{"formula": "Sn2InAu", "sg": "No. 123", "xc": "PBEsol", "lattice parameter along the a axis [angstrom]": 3.398, "c-axis length [angstrom]": 8.135, "mass per unit volume [g/cc]": 9.708, "average nearest-neighbour interatomic distance [angstrom]": 3.065, "minimum nearest-neighbour distance [angstrom]": 2.974}
{"formula": "GaN", "case": "(110) film, around 8 Å in thickness", "xc": "PBE", "EA [eV]": 4.32}
{"formula": "AlGa2PAs2", "sg": "No. 44", "xc": "PBEsol", "CBM effective mass [m_e]": 0.07}
{"formula": "(001)-oriented γ-CuTi surface", "sg": "No. 129", "case": "d_slab = 11.7 Å", "xc": "MACE-MPA-0 (machine-learned potential)", "surface energy [J m⁻²]": 2.15}
{"formula": "(010)-oriented TaYO4 surface", "sg": "No. 13", "case": "d_slab = 5.4 Å", "xc": "PBEsol", "EA [eV]": 2.77}
{"formula": "WTiN2", "sg": "No. 187", "xc": "PBEsol", "electronic DOS in a window of about ±0.4 eV centered on the Fermi energy [states/eV per atom]": 0.233}
{"formula": "Pb3Si3N8", "sg": "C2", "case": "S substituting for N (site 1 of 4), 12.5% S", "xc": "r2SCAN", "electronic DOS in a window of about ±0.4 eV centered on the Fermi energy [states/eV per atom]": 0.180}
{"formula": "chalcopyrite CdGeAs2", "sg": "I-42d", "case": "(110) surface, 6.3 Å film", "xc": "r2SCAN", "average nearest-neighbour interatomic distance [angstrom]": 2.454, "z_max − z_min of the slab's atomic positions [angstrom]": 5.060, "minimum nearest-neighbour distance [angstrom]": 2.325}